{"compound": "C4H10N4Se2", "space_group": "P-1", "system": "at 4 GPa", "method": "vdW-DF2", "remark": "doubtful", "hole mass (harmonic mean over directions) [m_e]": 1.553}
{"compound": "pyrite-type PtO2", "lab value": "PtO2 (phase not stated): formation enthalpy -133.3 kJ/mol, or -0.4605 eV/atom", "method": "AM05", "remark": "doubtful: it includes the strain energy of another functional's geometry", "energy of formation [eV/atom]": -0.40}